Simulation summary

When the etch step Br2(g) → Br (on 1 Hf and 1 O) + Br (on 2 Hf), with the surface's Hf-O formed, and Hf-O parted (Br2 breaking its Br-Br bond) on bare monoclinic HfO2(001) (1.06 nm² cell) is calculated with r2SCAN+rVV10 (remark: not checked against measurements; the surface is metastable, as it has a lower form), the ΔE_ads before reaction (negative if bound) is -1.65 eV and the reaction energy from the separated reactants to the product is -1.61 eV.
We ran DD-PBE0 on HSE06 geometries on a Ge_Al-Ti_Al pair in 2H-aluminium nitride (charge +1, spin 1/2, about Cs symmetry, nucleus: Al with 4 N at 1.87 to 1.90 Å, 2.97 Å from the atom with the most spin, mean of 2 alike) (remark: the isotropic part lacks core polarization) and found that its isotropic component of the aluminum-27 hyperfine interaction is 4.62 MHz and its ²⁷Al dipolar hyperfine coupling b (A∥ = a_iso + 2b) is 0.68 MHz.